First-principles data

With rVV10, we obtain for TaNbS4 in R3m (2 + 2 superlattice) a calculated band gap of 0.00 eV.
With PBEsol+DMFT, we obtain for tetragonal GaInTiHf in P4mm a calculated band gap of 0.00 eV.
Calculations on monoclinic Ag4SiGeS2Te4 in Cm (superlattice with 1/1 periodicity) with GW (G0W0 from r²SCAN) yield a calculated band gap of 0.87 eV.
Calculations on orthorhombic SnPt5 in Cmmm with r²SCAN yield a calculated band gap of 0.00 eV.
Calculations on GdYIn2Al4 in P4/mmm (1 + 1 superlattice) with optB88-vdW+U yield a calculated band gap of 0.00 eV.
Calculations on monoclinic Ru2Al2Cu in P2/c (superlattice with 2/2 periodicity) with PBEsol+DMFT yield a calculated band gap of 0.00 eV.
Calculations on ScInAl2Sb4 in P3m1 (2 + 2 superlattice) with HSE yield a calculated band gap of 0.00 eV.
Calculations on Cd2OTe in I-42d with HSE yield a calculated band gap of 0.46 eV.
With r²SCAN, we obtain for Rh5Pb in Cmmm a calculated band gap of 0.00 eV.
With HSE, we obtain for orthorhombic Ga3AgAsPSe2 in Pmm2 (superlattice with 3/3 periodicity) a calculated band gap of 1.28 eV.
With revPBE0, we obtain for BaCuSb in P63/mmc a calculated band gap of 1.05 eV.
With AM05, we obtain for trigonal ZnHg3SeSTe2 in P3m1 (superlattice with 1/1 periodicity) a calculated band gap of 0.00 eV.